Computed values

The reaction O-H* + SiMe3(NEt2) → O-SiMe2(NEt2)* + CH4 (first ligand exchange) on a-SiO₂ with 4.1 OH/nm² (lateral cell area of 1.45 nm²) was studied in ωB97M-V//r²SCAN+rVV10 with a CCSD(T) cluster correction (remark: not checked against measurements; one patch of a glass that a learned potential made), where its adsorption energy before reaction (negative if bound) equals -1.06 eV, its reaction energy (from the separated reactants to the separated products) equals -1.83 eV, its reaction energy (from the separated reactants to the adsorbed products, before desorption) equals -2.03 eV and its desorption energy of the gaseous product equals 0.20 eV.